NiAs-type MgTe (11-20) surface, 10.5 Å film / GGA-PBEsol / CBM depth below vacuum 4.2 eV
ordered Mg0.25Cd0.25Zn0.5O (100) surface [I-4m2], 11.1 Å film / GGA-PBEsol / CBM depth below vacuum 4.0 eV
LiBaBi (100) surface [P4/nmm], 14.9 Å film / r²SCAN / CBM depth below vacuum 1.8 eV
LaAuSn (11-20) surface [P63mc], 4.8 Å film / GGA-PBEsol / CBM depth below vacuum 3.6 eV
Zn2SeTe [I-42d], (110) surface, 10.4 Å film / HSE / CBM depth below vacuum 3.4 eV
stannite Cu2HgGeTe4 (100) surface [I-42m], 6.1 Å film / HSE / CBM depth below vacuum 4.3 eV
RbInP (010) surface [C2/m], 8.3 Å film / optB88-vdW / CBM depth below vacuum 2.3 eV
SrYCuS3 [P21/m], (010) surface, 3.9 Å film / HISS / CBM depth below vacuum 2.6 eV
YAlCO (11-20) surface [R-3m], 8.6 Å film / r²SCAN / CBM depth below vacuum 2.3 eV
LiNd2O3H (010) surface [Immm], 3.6 Å film / HSE / CBM depth below vacuum 1.1 eV
K3F2Br [Immm], (100) surface, 10.7 Å film / WC / CBM depth below vacuum 0.6 eV
In2GeS (110) surface [I-42d], 4.2 Å film / TASK / CBM depth below vacuum 2.9 eV